HSE06 gives Y at the Ge position adjacent to N at the O position (Y_Ge–N_O) in alpha-quartz GeO2 (P3121) (charge 0, spin 1, about C1 symmetry, nucleus: N with 1 Ge at 1.87 Å and 1 Y at 2.56 Å, part of the defect and with the most spin) a spin-up minus spin-down p occupation in the atom's PAW sphere of 1.196 electrons.

LAK on r2SCAN geometries predicts that a Zn atom (bonded to 4 O; 3.32 Å from the defect) at interstitial H (charge -1; as H on metal; nearest metals Zn at 1.6 Å, Zn at 1.8 Å, Ga at 3.1 Å, Ga at 3.2 Å and Zn at 3.3 Å) in amorphous gallium-zinc oxide (1:1 Ga:Zn) (remark: such values missed their lab check; a learned potential made the glass; usually not the lowest form at this charge) has a ⁶⁷Zn quadrupole coupling C_Q (eQV_zz/h) of 32.6 MHz.

r2SCAN with semicore states predicts that an O atom (bonded to 2 Ga and 2 Zn at 1.84 to 2.18 Å) in amorphous phase of In-Ga-Zn-O with 1:2:1 cation stoichiometry (defect-free, quenched sample 8) (remark: such values missed their lab check; a learned potential made the glass; the sign means little, as η is near 1) has a ¹⁷O quadrupolar coupling constant C_Q of -2.12 MHz.

r²SCAN gives an In atom (with a share of the trapped electrons; neighbours O at 2.14, 2.21, 2.22 and 2.32 Å; nearest metal In at 2.85 Å; 2.85 Å from the defect) at interstitial H (charge -1; as a hydroxyl; nearest metals Zn at 2.5 Å, In at 2.6 Å, In at 2.9 Å, In at 2.9 Å and In at 3.0 Å) in amorphous In-Zn oxide (In:Zn = 5:1) (remark: a learned potential made the glass; it may ionize in a larger cell; metals trap two of the electrons, and in HSE06 such forms are almost never as stable as charge +1) a change in s-orbital occupation in the atomic sphere relative to the same atom in the defect-free structure of 0.13.

DD-RSH-CAM gives Nb on Al's site in InAlP2 (P-4m2) an emission FWHM at room temperature for electron capture in charge state +1 of 0.24 eV.

r2SCAN+rVV10 on rescaled r2SCAN geometries predicts that migration of the B interstitial in MoN (Pnma) (at rest B takes a site of N and pushes that atom out) (remark: not checked against measurements) has an energy barrier to diffusion parallel to the (100) plane uncorrected for zero-point vibrations of 1.20 eV and an Em in the (100) plane (incl. r2SCAN ZPE) of 1.17 eV.

TASK on r2SCAN geometries predicts that Ti-doped InGaZnO4 (R3m, 4% of Zn sites, 4.9×10²⁰ cm⁻³) (crystal with Ga and Zn in separate layers, periodic array of neutral dopants, at the undoped r2SCAN lattice, no spin-orbit coupling) (remark: not checked against measurements) has a doped-to-undoped band velocity ratio at the Fermi surface, corrected for supercell band folding of 0.98, a spectral weight retained by the unfolded band at EF of 95 %, a titanium admixture in the band at the Fermi energy of 1.0 % and a projected weight of the undoped band on the atom to be replaced, at the Fermi surface of 0.3 %.

LAK on r2SCAN geometries gives a Ga atom (bonded to 4 O at 1.82 to 1.87 Å) in amorphous In-Ga-Zn oxide (In:Ga:Zn = 3:2:1) (defect-free, quenched sample 7) (remark: such values missed their lab check; a learned potential made the glass; the sign means little, as η is near 1) a ⁷¹Ga quadrupolar coupling constant C_Q of 11.4 MHz.

LDA predicts that Gd-doped antipolar orthorhombic Pbca Hf0.5Zr0.5O2 with 6.25% Gd on the cation sites and 1.56% charge-compensating O vacancies on the O sites (clamped to the polar phase's (001) plane at +2% biaxial strain, in its own lowest orientation, one quasi-random Hf15Zr15Gd2O63 cell) (remark: not checked against measurements) has an energy relative to the polar orthorhombic Pca2_1 film of -22.9 meV per formula unit.

RPBE//r2SCAN+rVV10 predicts that the reaction La(acnac)* + 2 Cl* → La vacancy + LaCl2(acnac)(g) (acnac = 4-iminopent-2-en-2-olate) at a top La atom (originally bonded to 8 Cl) on LaCl3(10-10) (1.96 nm² cell) (remark: not checked against measurements) has a ΔE_des of the etch product of 1.46 eV.

r²SCAN gives interstitial C near SiO2 on the (0001)/(000-1) faces of 4H-SiC, model 3 (1.9 Å into the 4H-SiC from interface 1, the Si face, (0001), of 4H-SiC against SiO2, bonded to 1 C + 2 Si at charge +2, bonded to 4 Si at charge -2, Fermi level at the VBM of 4H-SiC, against graphite) (remark: one site in one model; the defect moves or rebonds away from this site; its depth differs with its charge; not checked against measurements) a formation energy (q = -1) of 7.21 eV and a formation energy (q = -2) of 9.80 eV.

r2SCAN+rVV10 predicts that a gain peak (mostly the C-O stretch of O bonded to C and Mo) in the infrared difference spectrum (after less before, reacting groups only, field normal to the surface, 20 cm-1 line width) of the step W(CO)6 → W(CO)5* + CO* on bare Mo(110) surface (1.1 nm² cell) (remark: such values missed their lab check in r2SCAN+rVV10; the product may have lower forms) has a harmonic vibrational frequency of 1277 cm⁻¹.

HSE06 on r2SCAN geometries gives an O atom (bonded to 3 Ga; 3.07 Å from the defect) at interstitial H (charge -1; as a hydroxyl; nearest metals Ga at 2.3 Å, Ga at 2.7 Å, Ga at 2.7 Å, Ga at 2.7 Å and In at 2.8 Å) in amorphous indium-gallium oxide (1:5 In:Ga) (remark: such values missed their lab check; a learned potential made the glass; metals trap two of the electrons, and in HSE06 such forms are almost never as stable as charge +1; includes a lasting rearrangement of the glass) a ¹⁷O quadrupolar coupling constant C_Q of 5.46 MHz.

HSE06 ΔSCF on r2SCAN geometries predicts that S at the As position adjacent to a Ga antisite on the As site (S_As–Ga_As) in cubic GaAs (charge -1, atom: As with 4 Ga at 2.43 to 2.48 Å, 4.0 Å from the defect) (remark: such values missed their lab check; one k-point can split like atoms by about 0.3 eV) has an As 3d XPS chemical shift relative to the defect-free host of -0.39 eV.

HSE06 predicts that S at the N position adjacent to Ca at the Ga position (S_N–Ca_Ga) in wurtzite GaN (charge +1, spin 1/2, about Cs symmetry, nucleus: Ga with 4 N at 1.93 to 1.95 Å, 4.64 Å from the atom with the most spin, mean of 2 alike) (remark: the isotropic part lacks core polarization) has a gallium-69 hyperfine parameter along the principal axis of weakest coupling of 1.08 MHz, a ⁶⁹Ga principal hyperfine coupling constant (second largest in magnitude) of -8.20 MHz and a ⁶⁹Ga principal hyperfine coupling constant (largest in magnitude) of -8.39 MHz.

PBE0-D3(BJ)/SMD//B3LYP-D4 gives the aqueous Hf(OH)3-OHf(OH)3 + HF2⁻ reaction (Hf–O cleavage, HfO2 cluster model) (6 further explicit waters, etchant at 1 mol/L, a path on which the metal first binds the new group) (remark: this method missed its lab check; the change with temperature is unreliable; the metal has fewer neighbors than in many solids, so may react far more easily than its film; the metal may hold too few waters; ωB97M-V's barriers on metals are below measured ones; forms with a further bridge, which can be much lower, were left out) a log₁₀(k_TST/s⁻¹) per bond (80 °C, [etchant] = 1 M) of 4.1.

RPBE-D3//r2SCAN+rVV10 predicts that HBr/InAs(110), clean surface (coverage 0.64 per nm², intact) (remark: the same calculation in r2SCAN+rVV10 missed its lab check; at best metastable, as a reacted form is lower in r2SCAN+rVV10) has an adsorption energy E_ads (negative = exothermic) of -0.30 eV.

HISS predicts that the Si vacancy adjacent to B at the C position (V_Si–B_C) in 4H-SiC (on the hexagonal site of Si and the quasi-cubic site of C, net spin 1 μB at charge +2 and 0 μB at charge +1, in a metastable form at charge +1) (remark: it has rearranged away from the named sites; a lower state was found; one charge is never the lowest (negative U); the same atoms are lower as another defect; this method missed its lab check) has a trap level Et − Ev (2+/+) of 1.72 eV and a trap depth Ec − Et (2+/+) of 1.96 eV.

r2SCAN+rVV10 gives a single W adatom on Pt(111) under 3% of biaxial tension (remark: not checked against measurements; the adatom is metastable, as it's lower once it enters or rearranges the surface; the slab's magnetism may be an artefact) a surface migration energy by the hopping mechanism, easiest direction of 0.611 eV.

r2SCAN ΔSCF on r2SCAN+rVV10 geometries predicts that a Co atom (bonded to 7 C, and to 2 Co of the surface) of intact adsorbed CoCp(CO)2 on bare Co(0001) (coverage 1.19 per nm²) (remark: not checked against measurements; less sure for a transition metal in a compound) has a core-level Co 2p3/2 binding-energy shift (relative to Co bonded to 7 C in gaseous CoCp(CO)2, after adding the adsorbate-free surface's work function) of -2.36 eV, an initial-state part of the Co 2p3/2 shift (relative to Co bonded to 7 C in gaseous CoCp(CO)2, after adding the adsorbate-free surface's work function) of 0.78 eV and a final-state (screening) part of the Co 2p3/2 shift (relative to Co bonded to 7 C in gaseous CoCp(CO)2, after adding the adsorbate-free surface's work function) of -3.14 eV.

r2SCAN+rVV10 predicts that Ru(η5-C5H5)2 on clean NiO (100) (coverage 0.73 per nm², intact) (remark: no Hubbard U) has a shortest C_ads–Ni_surf bond distance of 2.66 Å.

r2SCAN on HSE06 geometries predicts that the O vacancy adjacent to P at the Si position (V_O–P_Si) in HfSiO4 (I41/amd) (charge 0, spin 1/2, about Cs symmetry, nucleus: Si with 4 O at 1.62 to 1.63 Å, 3.59 Å from the atom with the most spin) (remark: this charge is never the stable one; the isotropic part lacks core polarization) has an isotropic hyperfine constant a(²⁹Si) of -40.0 MHz and an anisotropic ²⁹Si hyperfine constant b (A∥ = a + 2b) of -1.14 MHz.

ωB97X-D3(BJ) predicts that the gas-phase protolysis GeH4 + H2O2 → GeH3OOH + H2 has a r_Ge–O (new bond in product 1) of 1.81 Å, a Ge–O Mayer bond order in the first product (new bond) of 0.97, a Hirshfeld charge of Ge in the first product of 0.37 e, an interatomic distance for the second product's new H-H bond of 0.76 Å and a Mayer bond order between the two newly bonded H atoms of the second product of 1.00.

HSE06+D3(BJ) predicts that an O dangling bond (backed by one Hf) with added H near the interface of amorphous HfO2 on monolayer WS2 (2.0 Å into the amorphous HfO2 from interface 1) (remark: one site in one model; a lower structure may be missing; not checked against measurements) has a detachment energy of hydrogen as a free atom, with the charge state staying at 0 of 5.32 eV, an energy released on binding a free H atom, Fermi level at the valence band maximum of monolayer WS2 of 4.85 eV, a binding energy of H relative to the free atom (positive = bound), Fermi energy at the gap centre of monolayer WS2 of 4.69 eV and a binding energy of H relative to the free atom (positive = bound), Fermi energy at the conduction band edge of monolayer WS2 of 3.66 eV.